First-principles data

Within r²SCAN, Sr₂GdRuO₆ [P2₁/c, no. 14] (remark: not an altermagnet) is found to have a maximum spin polarization of the current over all directions of 0.00 %, a maximum altermagnetic spin splitting of 0.00 eV and an avg. altermagnetic splitting ΔE_avg of 0.000 eV.
Within r²SCAN, MnCo₈ [I4/mmm, no. 139] (remark: not an altermagnet) is found to have a maximum spin polarization of the current over all directions of 0.00 %, a maximum altermagnetic spin splitting of 0.00 eV and an avg. altermagnetic splitting ΔE_avg of 0.000 eV.
Within r²SCAN, LaCo2Ge2 [I4/mmm] (remark: not an altermagnet) is found to have a maximum spin polarization of the current over all directions of 0.00 %, a maximum altermagnetic spin splitting of 0.00 eV and an avg. altermagnetic splitting ΔE_avg of 0.000 eV.
Within r²SCAN, Co₄Ga₃Ge [R3, no. 146] (remark: not an altermagnet) is found to have a maximum spin polarization of the current over all directions of 0.00 %, a maximum altermagnetic spin splitting of 0.00 eV and an avg. altermagnetic splitting ΔE_avg of 0.000 eV.
Within r²SCAN, Fe₁₁Si₅ [Pm-3m, no. 221] (remark: not an altermagnet) is found to have a maximum spin polarization of the current over all directions of 0.00 %, a maximum altermagnetic spin splitting of 0.00 eV and an avg. altermagnetic splitting ΔE_avg of 0.000 eV.
Mn₂V₃O₈ [C2/m, no. 12] was studied in r²SCAN (remark: not an altermagnet), where its maximum spin polarization of the current over all directions equals 0.00 %, its maximum altermagnetic spin splitting equals 0.00 eV and its avg. altermagnetic splitting ΔE_avg equals 0.000 eV.
Within r²SCAN, W₃Co₃N [Fd-3m, no. 227] (remark: not an altermagnet) is found to have a maximum spin polarization of the current over all directions of 0.00 %, a maximum altermagnetic spin splitting of 0.00 eV and an avg. altermagnetic splitting ΔE_avg of 0.000 eV.
Within r²SCAN, Fe₈Ga [I4/mmm, no. 139] (remark: not an altermagnet) is found to have a maximum spin polarization of the current over all directions of 0.00 %, a maximum altermagnetic spin splitting of 0.00 eV and an avg. altermagnetic splitting ΔE_avg of 0.000 eV.
Within r2SCAN+U, ScTiO3 [R-3] (remark: not an altermagnet) is found to have a maximum spin polarization of the current over all directions of 0.00 %, a maximum altermagnetic spin splitting of 0.00 eV and an avg. altermagnetic splitting ΔE_avg of 0.000 eV.
NaCe(SO₄)₂·H₂O [P3₂, no. 145] was studied in r2SCAN+U (remark: not an altermagnet), where its maximum spin polarization of the current over all directions equals 0.00 %, its maximum altermagnetic spin splitting equals 0.00 eV and its avg. altermagnetic splitting ΔE_avg equals 0.000 eV.
LaMn₂Si₂ [I4/mmm, no. 139] was studied in r²SCAN (remark: not an altermagnet), where its maximum spin polarization of the current over all directions equals 0.00 %, its maximum altermagnetic spin splitting equals 0.00 eV and its avg. altermagnetic splitting ΔE_avg equals 0.000 eV.
Within r2SCAN+U, Ce₈Gd₂O₁₉ [P-4m2, no. 115] (remark: not an altermagnet) is found to have a maximum spin polarization of the current over all directions of 0.00 %, a maximum altermagnetic spin splitting of 0.00 eV and an avg. altermagnetic splitting ΔE_avg of 0.000 eV.
gamma-FeSi₂ was studied in r²SCAN (remark: not an altermagnet), where its maximum spin polarization of the current over all directions equals 0.00 %, its maximum altermagnetic spin splitting equals 0.00 eV and its avg. altermagnetic splitting ΔE_avg equals 0.000 eV.
Ca₄Co₂NiC₅ [C2/m, no. 12] was studied in r²SCAN (remark: not an altermagnet), where its maximum spin polarization of the current over all directions equals 0.00 %, its maximum altermagnetic spin splitting equals 0.00 eV and its avg. altermagnetic splitting ΔE_avg equals 0.000 eV.
Within r²SCAN, TiCo₆Ge₆ [P6/mmm, no. 191] (remark: not an altermagnet) is found to have a maximum spin polarization of the current over all directions of 0.00 %, a maximum altermagnetic spin splitting of 0.00 eV and an avg. altermagnetic splitting ΔE_avg of 0.000 eV.
L21 Co₂TiAl was studied in r²SCAN (remark: not an altermagnet), where its maximum spin polarization of the current over all directions equals 0.00 %, its maximum altermagnetic spin splitting equals 0.00 eV and its avg. altermagnetic splitting ΔE_avg equals 0.000 eV.
V₆O₁₃ [C2/m, no. 12] was studied in r2SCAN+U (remark: not an altermagnet), where its maximum spin polarization of the current over all directions equals 0.00 %, its maximum altermagnetic spin splitting equals 0.00 eV and its avg. altermagnetic splitting ΔE_avg equals 0.000 eV.
Within r²SCAN, hexagonal Mn₅Si₃ (remark: not an altermagnet) is found to have a maximum spin polarization of the current over all directions of 0.00 %, a maximum altermagnetic spin splitting of 0.00 eV and an avg. altermagnetic splitting ΔE_avg of 0.000 eV.
Within r²SCAN, SrLaMnSbO₆ [Pc, no. 7] (remark: not an altermagnet, but too close in energy to one to be ranked) is found to have a maximum spin polarization of the current over all directions of 0.00 %, a maximum altermagnetic spin splitting of 0.00 eV and an avg. altermagnetic splitting ΔE_avg of 0.000 eV.
Within r²SCAN, KNa₂FeO₃ [Pnma, no. 62] (remark: not an altermagnet) is found to have a maximum spin polarization of the current over all directions of 0.00 %, a maximum altermagnetic spin splitting of 0.00 eV and an avg. altermagnetic splitting ΔE_avg of 0.000 eV.
Within r²SCAN, Ca₂Mn₂Ni₁₅ [R-3m, no. 166] (remark: not an altermagnet) is found to have a maximum spin polarization of the current over all directions of 0.00 %, a maximum altermagnetic spin splitting of 0.00 eV and an avg. altermagnetic splitting ΔE_avg of 0.000 eV.
MgNi₂F₆ [P-31m, no. 162] was studied in r2SCAN+U (remark: not an altermagnet), where its maximum spin polarization of the current over all directions equals 0.00 %, its maximum altermagnetic spin splitting equals 0.00 eV and its avg. altermagnetic splitting ΔE_avg equals 0.000 eV.
Sc₂Fe₃Ga₄ [Fmmm, no. 69] was studied in r²SCAN (remark: not an altermagnet), where its maximum spin polarization of the current over all directions equals 0.00 %, its maximum altermagnetic spin splitting equals 0.00 eV and its avg. altermagnetic splitting ΔE_avg equals 0.000 eV.
Within r²SCAN, Ba₂CoH₆ [Fm-3m, no. 225] (remark: not an altermagnet) is found to have a maximum spin polarization of the current over all directions of 0.00 %, a maximum altermagnetic spin splitting of 0.00 eV and an avg. altermagnetic splitting ΔE_avg of 0.000 eV.